First-principles data

With r²SCAN+rVV10, we obtain for the (120) face of beta-antimony(III) bromide a surface energy of 0.17 J/m2.
Calculations on tetragonal SnZr2 (space group I4/mcm) with r²SCAN+rVV10 yield a density of 7.35 g/cm³, a cohesive energy of 5.68 eV/atom and a states at Fermi level of 0.424 per eV per atom.
Calculations on the (101) surface of DyPd2Ga (space group Pnma) with DFT-r2SCAN yield an adsorption energy of whole H2S in r2SCAN of -0.87 eV.
With DFT-r2SCAN, we obtain for tetragonal Ga16Be16Ir28Os4C (space group I4mm) (without spin polarization) a volume of 12.4 Å³/atom.